First-principles data

Calculations on Ga1 Ni4 Pt1 in No. 74 with r²SCAN yield a formation enthalpy of -0.1 eV per atom.